DFT results

PBEsol on HSE06 geometries gives the Al-Si pair (Al_Zr–Si_Hf) in ordered Hf0.5Zr0.5O2 (Pc) (polar orthorhombic phase, Hf and Zr in alternate (001) planes, charge 0, spin 1/2, about C1 symmetry, nucleus: Si with 6 O at 1.74 to 1.86 Å, part of the defect, 1.79 Å from the atom with the most spin) (remark: a lower, rearranged state exists; the isotropic part lacks core polarization) an isotropic hyperfine interaction with the ²⁹Si nucleus of 26.1 MHz and a ²⁹Si dipolar hyperfine coupling T (A∥ = a_iso + 2T) of -0.47 MHz.
r²SCAN on HSE06 geometries gives Al on Si's site next to Al on Si's site in 3C-SiC (F-43m) (3C polytype, charge -1, spin 1/2, about C2v symmetry, nucleus: Si with 4 C at 1.87 to 1.90 Å, 4.78 Å from the atom with the most spin, mean of 2 alike) (remark: the isotropic part lacks core polarization) an isotropic hyperfine interaction with the ²⁹Si nucleus of 3.72 MHz and a ²⁹Si dipolar hyperfine coupling T (A∥ = a_iso + 2T) of -1.79 MHz.
DFT-HSE06 predicts that Si on Al's site next to Zr on Al's site in α-Al2O3 (R-3c) (charge +1, spin 1/2, about C1 symmetry, nucleus: Si with 6 O at 1.69 to 1.91 Å, part of the defect, 3.31 Å from the atom with the most spin) (remark: this charge is never the stable one; the isotropic part lacks core polarization) has an isotropic hyperfine interaction with the ²⁹Si nucleus of -71.2 MHz and a ²⁹Si dipolar hyperfine coupling T (A∥ = a_iso + 2T) of -1.81 MHz.
DD-PBE0 on HSE06 geometries gives a Cu interstitial in diamond cubic silicon (Fd-3m) (charge 0, spin 1/2, about Td symmetry, nucleus: Si with 4 Si at 2.35 to 2.36 Å, 9.73 Å from the atom with the most spin, mean of 12 alike) (remark: probably depends on the cell's size; the isotropic part lacks core polarization) an isotropic hyperfine interaction with the ²⁹Si nucleus of -3.41 MHz and a ²⁹Si dipolar hyperfine coupling T (A∥ = a_iso + 2T) of -0.29 MHz.
DD-PBE0 on HSE06 geometries predicts that an Ag atom occupying a Si lattice site in β-silicon nitride (P63/m) (charge +1, spin 2, about Cs symmetry, nucleus: Si with 4 N at 1.71 to 1.76 Å, 1.76 Å from the atom with the most spin, the higher in axial coupling's size of 2 such) (remark: the ground state is unsure; the isotropic part lacks core polarization) has an isotropic hyperfine interaction with the ²⁹Si nucleus of 7.67 MHz and a ²⁹Si dipolar hyperfine coupling T (A∥ = a_iso + 2T) of -0.23 MHz.
DFT-HSE06 gives a Mn atom occupying a Si lattice site in Si2N2O (disilicon dinitride oxide) (Cmc21) (charge 0, spin 3/2, about C1 symmetry, nucleus: Si with 1 O at 1.62 Å and 3 N at 1.71 to 1.73 Å, 3.03 Å from the atom with the most spin) (remark: the isotropic part lacks core polarization) an isotropic hyperfine interaction with the ²⁹Si nucleus of -5.68 MHz and a ²⁹Si dipolar hyperfine coupling T (A∥ = a_iso + 2T) of -0.89 MHz.
r²SCAN on HSE06 geometries gives a Sb atom occupying a Hf lattice site in hafnon (hafnium silicate) (charge 0, spin 1/2, about D2d symmetry, nucleus: Si with 4 O at 1.62 to 1.63 Å, 3.63 Å from the atom with the most spin, mean of 4 alike) (remark: this charge is never the stable one; the isotropic part lacks core polarization) an isotropic hyperfine interaction with the ²⁹Si nucleus of -14.2 MHz and a ²⁹Si dipolar hyperfine coupling T (A∥ = a_iso + 2T) of -1.61 MHz.
r²SCAN on HSE06 geometries gives Ga on Si's site next to interstitial K in alpha-quartz SiO2 (P3221) (charge +1, spin 1/2, about C1 symmetry, nucleus: Si with 4 O at 1.59 to 1.63 Å, 3.89 Å from the atom with the most spin) (remark: HSE06, which gave the structure, may spread the hole too far; the isotropic part lacks core polarization) an isotropic hyperfine interaction with the ²⁹Si nucleus of 3.73 MHz and a ²⁹Si dipolar hyperfine coupling T (A∥ = a_iso + 2T) of -0.48 MHz.
r²SCAN on HSE06 geometries gives the P-O pair (P_Ge–O_i) in zincblende Si0.5Ge0.5 (an ordered alloy, charge 0, spin 1/2, about Cs symmetry, nucleus: Si with 4 Ge at 2.40 to 2.41 Å, 5.98 Å from the atom with the most spin, mean of 2 alike) (remark: this charge is never the stable one; probably depends on the cell's size; sensitive to the k-mesh; the isotropic part lacks core polarization) an isotropic hyperfine interaction with the ²⁹Si nucleus of -29.0 MHz and a ²⁹Si dipolar hyperfine coupling T (A∥ = a_iso + 2T) of -1.29 MHz.
PBEsol on HSE06 geometries gives the P-Y pair (P_Si–Y_Zr) in ZrSiO4 (zirconium silicate) (I41/amd) (charge +1, spin 1/2, about Cs symmetry, nucleus: Si with 4 O at 1.59 to 1.69 Å, 1.69 Å from the atom with the most spin) (remark: the isotropic part lacks core polarization) an isotropic hyperfine interaction with the ²⁹Si nucleus of 16.5 MHz and a ²⁹Si dipolar hyperfine coupling T (A∥ = a_iso + 2T) of 0.36 MHz.
DD-PBE0 on HSE06 geometries predicts that the As-Si pair (As_Ge–Si_Ge) in rutile germanium dioxide (charge 0, spin 1/2, about C2v symmetry, nucleus: Si with 6 O at 1.78 to 1.86 Å, part of the defect, 2.86 Å from the atom with the most spin) (remark: this charge is never the stable one; the isotropic part lacks core polarization) has an isotropic hyperfine interaction with the ²⁹Si nucleus of -17.7 MHz and a ²⁹Si dipolar hyperfine coupling T (A∥ = a_iso + 2T) of 0.26 MHz.
DD-PBE0 on HSE06 geometries gives C on B's site next to Si on B's site in BN (F-43m) (charge +1, spin 1/2, about Cs symmetry, nucleus: Si with 4 N at 1.63 to 1.69 Å, part of the defect, 2.84 Å from the atom with the most spin) (remark: this charge is never the stable one; the isotropic part lacks core polarization) an isotropic hyperfine interaction with the ²⁹Si nucleus of 6.50 MHz and a ²⁹Si dipolar hyperfine coupling T (A∥ = a_iso + 2T) of 0.58 MHz.